compound; case; functional; remark; thermodynamic transition level (+2/+1) with respect to the valence band maximum of orthorhombic Hf0.5Zr0.5O2 [eV]; thermodynamic transition level (+1/0) with respect to the valence band maximum of orthorhombic Hf0.5Zr0.5O2 [eV]
vacant O site near the interface of orthorhombic-phase Hf0.5Zr0.5O2(100) on amorphous SiO2; 0.3 Å into the orthorhombic Hf0.5Zr0.5O2 from interface 2, at a site bonded to 1 Hf + 1 Si + 1 Zr; TASK; "one site in one model; a metastable level in HSE06; the defect moves or rebonds away from this site; the same calculation in HSE06 missed its lab check"; 4.17; 2.70